Computed values

AlPdPt2 in Fmmm was studied in r²SCAN, where its stiffness coefficient c44 equals 74.2 GPa, its stiffness coefficient c55 equals 95.8 GPa and its stiffness coefficient c66 equals 103 GPa.